First-principles data

According to HSE, Cu$_{2}$Sr$_{3}$O$_{4}$I$_{2}$ [I4/mmm] has a highest Cu on-site moment magnitude within atom-centered spheres of 0.66 μ_B.